With r²SCAN, we obtain for Nb3Ir (space group Pm-3n, cubic) (after r2SCAN structural relaxation) a product ρλ of resistivity and mean free path (constant mean free path) of 13.9 ×10⁻¹⁶ Ω m².
With GGA-PBEsol, we obtain for Zr2InC MAX phase (space group P6_3/mmc, hexagonal) (after r2SCAN structural relaxation) a product ρλ of resistivity and mean free path (constant mean free path, along a) of 16.2 ×10⁻¹⁶ Ω m², a product ρλ of resistivity and mean free path (constant mean free path, along c) of 72.6 ×10⁻¹⁶ Ω m² and a product ρλ of resistivity and mean free path (constant mean free path, from the conductivity's mean over directions) of 21.8 ×10⁻¹⁶ Ω m².